tetragonal BaC2 (I4/mmm) / DFT (PBEsol) / formation energy 0.2 eV per atom [experiment: formation enthalpy -74.057 kJ/mol, or -0.25585 eV/atom (298 K)]
Ge2 In1 Sb1 Te5 (P3̄m1, no. 164), ordered P3̄m1 structure with 33% unlike-atom pairs / SevenNet-0 (machine-learned potential) (remark: doubtful: it includes the strain energy of another functional's geometry) / formation energy -0.2 eV per atom